Within r²SCAN ΔSCF, a mercury-for-gallium substitution in monoclinic indium gallium zinc oxide (InGaZnO4) in P2/m (Ga and Zn ordered in rows, charge -1, atom: O with 1 Ga at 1.83 Å, 2 Zn at 1.92 to 2.12 Å and 1 Hg at 2.27 Å, 2.3 Å from the defect) (remark: such values missed their lab check) is found to have an O 1s core-level shift relative to the same site in the perfect crystal of -1.00 eV, an O 1s binding energy minus its site-averaged value in the defect-free lattice of -0.73 eV, an O 1s BE shift due to initial-state effects, relative to the same lattice site in the pristine bulk of -0.75 eV and a core-hole screening component of the oxygen 1s XPS chemical shift vs. the same crystallographic site in the defect-free crystal of -0.25 eV.